DFT results

Ge3Si3N8 [Imm2] by PBE0@PBE -> theoretical E_g 4.13 eV
WS3 [Imma], +1% biaxial strain in the (010) plane by PBE -> theoretical E_g 0.00 eV